Computed values

Calculations on the etch step (*O)3Si(OH) + HCl(g) → (*O)3SiCl + H2O(g) (HCl replacing OH) on SiO₂ (amorphous) with 2.1 × 10¹⁴ OSiMe3/cm² and 2.1 × 10¹⁴ OH/cm² (initial d(Si-O) = 1.60, 1.61, 1.62, 1.65 Å at the reacting Si, 1.62 Å bond broken, cell area 1.45 nm²) with transition-state theory on RPBE//r2SCAN+rVV10 (remark: r2SCAN+rVV10 missed its lab check on barriers; one patch of a glass that a learned potential made; one site of one small amorphous model) yield a log10 of the rate of crossing the barrier in s⁻¹ (from the gas at 1 Torr, per free site, 25 °C) of -29.2, a log10 of the rate of crossing the barrier in s⁻¹ (from the gas at 1 Torr, per free site, 250 °C) of -15.7 and a log10 of the rate of crossing the barrier in s⁻¹ (from the gas at 1 Torr, per free site, 600 °C) of -8.5.